Computed values

AuAg4CuSn4 (Pm) (+2% biaxial strain in the (001) plane) was studied in DFT-PBEsol, where its E_strain equals 3.890 meV per atom and its average in-plane stress (tensile positive) equals 1.472 GPa. Within PET-OMat-S (machine-learned potential), AuCuIn2Bi4 (P3m1) (+1% biaxial strain in the (0001) plane, other dimensions held) is found to have an E_strain of 1.786 meV per atom and an average in-plane stress (tensile positive) of 0.973 GPa. wurtzite AlP (P63mc) (-2.25% biaxial strain in the (0001) plane, other dimensions held) was studied in CHGNet 0.3.0 (machine-learned potential), where its E_strain equals 9.338 meV per atom and its average in-plane stress (tensile positive) equals -3.716 GPa. Within vdW-DF2, Pb3CdSSe3 (P4mm, no. 99) (-1% biaxial strain in the (001) plane) is found to have an E_strain of 2.185 meV per atom and an average in-plane stress (tensile positive) of -1.105 GPa. Within SevenNet-l3i5 (machine-learned potential), Nb2Si3C5 (I-4m2, no. 119) (-2.4% biaxial strain in the (001) plane) is found to have an E_strain of 10.74 meV per atom and an average in-plane stress (tensile positive) of -5.887 GPa. dibismuth tritelluride (Bi2Te3) (Fdd2, no. 43) (+2% biaxial strain in the (100) plane) was studied in GFN1-xTB (tight binding) (remark: doubtful: it relaxed to a cell whose proportions differ from the given one's by over 8%), where its E_strain equals 3.694 meV per atom and its average in-plane stress (tensile positive) equals 0.985 GPa. Pb5Mg2Se2Te5 (R3m, no. 160) (+1% biaxial strain in the (0001) plane) was studied in DFT-PBEsol, where its E_strain equals 1.227 meV per atom and its average in-plane stress (tensile positive) equals 0.664 GPa. Within MACE-MPA-0+D3(BJ) (machine-learned potential), C4H8I4Sn (P-42_1c, no. 114) (+0.5% biaxial strain in the (110) plane) (remark: doubtful: it relaxed to a cell whose proportions differ from the given one's by over 8%) is found to have an E_strain of 0.056 meV per atom and an average in-plane stress (tensile positive) of 0.089 GPa. Within MACE-MPA-0 (machine-learned potential), TiRhCu2 (I4/mmm) (+1.5% uniaxial strain along [100]) is found to have an E_strain of 0.801 meV per atom and an axial stress under uniaxial loading (tensile positive) of 1.313 GPa. Within PET-MAD-S 1.6 (machine-learned potential), cadmium aluminum oxide (CdAl2O4) (P2_1/m, no. 11) (+2% biaxial strain in the (001) plane) is found to have an E_strain of 6.749 meV per atom and an average in-plane stress (tensile positive) of 5.688 GPa. Within PET-OMat-S (machine-learned potential), LuNbSe4 (C2/c, no. 15) (-1% biaxial strain in the (001) plane) is found to have an E_strain of 1.111 meV per atom and an average in-plane stress (tensile positive) of -0.741 GPa. Within r2SCAN+rVV10, SiBi4Te7 (P-3m1) (+1.5% biaxial strain in the (0001) plane, other dimensions held) is found to have an E_strain of 4.107 meV per atom and an average in-plane stress (tensile positive) of 1.299 GPa.